First-principles data

compound & symmetry & system & method & computed band-gap energy [eV] \\
\hline
BaAuSn₃ & No. 107 & biaxially strained by -3% in the (001) plane, cell otherwise fixed & MVS & 0.00 \\